Simulation summary

Within HSE06+D3(BJ), NiI₃ (R3̄) is found to have a total magnetic moment per atom of 0.25 Bohr magnetons per atom.
Within HISS, the (112̄0) surface plane of MnFe₂Co (P6̄m2) (4.9 Å film) is found to have a total magnetic moment per atom of 3.00 Bohr magnetons per atom.
Heusler MnPd₂Sn was studied in HSE06, where its total magnetic moment per atom equals 1.14 Bohr magnetons per atom. Measurements on it find a saturation moment per atom of 1.06 μB (L2_1).
Within HSE06, Co2PtCu2 (Immm) (remark: doubtful: the cells may be in different spin or electronic states, so their differences needn't come from the stated change) is found to have a total magnetic moment per atom of 0.89 Bohr magnetons per atom.
The (110) surface plane of CrCo₅Ga₄ (P4/mmm) (8.0 Å film) was studied in PBEsol, where its total magnetic moment per atom equals 0.15 Bohr magnetons per atom.
MnNi₃Ga₂ (P3̄m1) was studied in HSE06, where its total magnetic moment per atom equals 0.96 Bohr magnetons per atom.
Within r²SCAN, the (10-10) surface of UIrAl (P-62m) (11.8 Å film) is found to have a total magnetic moment per atom of 0.76 Bohr magnetons per atom.
Within PBEsol+SOC, D019 Fe₃Ga (P6₃/mmc) is found to have a total magnetic moment per atom of 1.58 Bohr magnetons per atom.
Within PBEsol, the (001) surface plane of Ba₂VO₄ (I4/mmm) (13.3 Å film) is found to have a total magnetic moment per atom of 0.10 Bohr magnetons per atom.
Within HSE06, the (110) surface plane of CrCu₈ (I4/mmm) (10.8 Å film) is found to have a total magnetic moment per atom of 0.49 Bohr magnetons per atom.
Within GAM, the (101̄0) surface plane of BaCoO₂ (P3₁21) (16.4 Å film) is found to have a total magnetic moment per atom of 0.75 Bohr magnetons per atom.
A (0001)-oriented film of Ba₂NiF₆ (about 9 Å thick (on the ordered crystal's own axes), with Ca for the outermost Ba) was studied in HISS, where its total magnetic moment per atom equals 0.22 Bohr magnetons per atom.
Within LDA+U, Li3CeSb2 (P-3m1) is found to have a total magnetic moment per atom of 0.17 Bohr magnetons per atom.
The (010) surface plane of NiCu₅ (Amm2) (3.8 Å film) was studied in r²SCAN, where its total magnetic moment per atom equals 0.08 Bohr magnetons per atom.
Within r²SCAN, FeCoSn₄ (I422) is found to have a total magnetic moment per atom of 0.57 Bohr magnetons per atom.
The (112̄0) surface plane of Ru₂CoNi (R3̄m) (6.5 Å film) was studied in r²SCAN, where its total magnetic moment per atom equals 0.92 Bohr magnetons per atom.
Within LDA, the (100) surface plane of UAs₂ (P4/nmm) (9.8 Å film) is found to have a total magnetic moment per atom of 0.47 Bohr magnetons per atom.
Within HSE06, Fe₂Co₃Si₃ (Amm2) is found to have a total magnetic moment per atom of 0.99 Bohr magnetons per atom.
Fe₂Pt₂PdMn₃ (C2/m) was studied in HSE06, where its total magnetic moment per atom equals 2.49 Bohr magnetons per atom.
Within r²SCAN, the (001) surface of VAlO3 (P21/m) (14.0 Å film) (remark: not the ground state) is found to have a total magnetic moment per atom of 0.40 Bohr magnetons per atom.
Within HSE12s, MoBr₄ (C2/m) is found to have a total magnetic moment per atom of 0.20 Bohr magnetons per atom.
Within r²SCAN, the (110) surface of quaternary Heusler MnRhCoSn (F-43m) (8.6 Å film) is found to have a total magnetic moment per atom of 1.38 Bohr magnetons per atom.
Within r²SCAN, the (110) surface plane of Cr₃Pd₂ (I4/mmm) (5.9 Å film) (remark: doubtful) is found to have a total magnetic moment per atom of 0.81 Bohr magnetons per atom.
The (110) surface plane of IrNi₃ (P4/mmm) (5.5 Å film) was studied in r²SCAN+rVV10, where its total magnetic moment per atom equals 0.82 Bohr magnetons per atom.